According to DD-PBE0 on HSE06 geometries, Zr_Hf in monoclinic hafnium(IV) oxide (charge -1, spin 1/2, about C1 symmetry, nucleus: O with 3 Hf at 2.12 to 2.24 Å and 1 Zr at 2.25 Å, 2.25 Å from the atom with the most spin) has an a_iso(¹⁷O) of 0.53 MHz, a ¹⁷O anisotropic HFCC A_aniso (A∥ = A_iso + 2A_aniso) of -5.84 MHz and a spin-up minus spin-down electron count in the atom's Voronoi cell of 0.072 electrons.